Simulation summary

When IrPTe (P21/c) is calculated with optPBE-vdW, the m_e* is 0.85 m0.
When Sn2Ge6SeS3Te4 (#6) is calculated with r2SCAN (remark: doubtful), the m_e* is 0.36 m0.
When BaSn2O3 (#74) is calculated with WC, the m_e* is 0.24 m0.
When Cd2HgZnS4 (I-42m) is calculated with PBEsol, the m_e* is 0.09 m0.
We ran LDA on MgAlGaS2Se2 (#1) and found that its m_e* is 0.23 m0.
We ran HSE06 on Na2MgSnSe4 (#82) and found that its m_e* is 0.28 m0.
We ran HISS on Hf2SSe3 (#31) and found that its m_e* is 0.53 m0.
We ran HSE06+D3(BJ) on an ultrathin sheet of NdBr3 (#63) (1 layer) (remark: doubtful) and found that its m_e* is 5.84 m0.